Mo2GeSi3 (P4/mmm, tetragonal) by optB88-vdW -> density of states within about 0.4 eV of the Fermi level 0.148 states/eV per atom